First-principles data

individual Cu ad-atom on Cu(100) whose topmost layer has one in four atoms replaced by Zr by transition-state theory on r2SCAN+rVV10 (remark: not checked against measurements; a lower route may have been missed; the adatom is metastable, as it's lower once it enters or rearranges the surface; the adatom is partly embedded, or the surface buckles under it; the added element's arrangement is assumed; the prefactor is assumed, and may be tenfold off) → rate per path of the adatom exchange mechanism with a surface-layer atom at 25 °C 76000 s⁻¹, rate per path of the adatom exchange mechanism with a surface-layer atom at 100 °C 3e+06 s⁻¹, rate per path of the adatom exchange mechanism with a surface-layer atom at 250 °C 2e+08 s⁻¹, rate per path of the adatom exchange mechanism with a surface-layer atom at 400 °C 2.1e+09 s⁻¹
a single Au adatom on one layer of pseudomorphic Au on W(110) by transition-state theory on PBEsol with r2SCAN+rVV10's prefactor (remark: not checked against measurements; the added element's arrangement is assumed; the prefactor is assumed, and may be tenfold off) → rate per path of the adatom exchange mechanism with a surface-layer atom at 25 °C 0.00068 s⁻¹, rate per path of the adatom exchange mechanism with a surface-layer atom at 100 °C 0.76 s⁻¹, rate per path of the adatom exchange mechanism with a surface-layer atom at 250 °C 2300 s⁻¹, rate per path of the adatom exchange mechanism with a surface-layer atom at 400 °C 190000 s⁻¹
adsorbed Cu monomer on a pseudomorphic Pd double layer on Mo(110) by transition-state theory on RPBE with r2SCAN+rVV10's prefactor (remark: not checked against measurements; the adatom is partly embedded, or the surface buckles under it; probably depends on the cell's size; the added element's arrangement is assumed; the prefactor is assumed, and may be tenfold off) → rate per path of the adatom exchange mechanism with a surface-layer atom at 25 °C 0.00014 s⁻¹, rate per path of the adatom exchange mechanism with a surface-layer atom at 100 °C 0.27 s⁻¹, rate per path of the adatom exchange mechanism with a surface-layer atom at 250 °C 1600 s⁻¹, rate per path of the adatom exchange mechanism with a surface-layer atom at 400 °C 190000 s⁻¹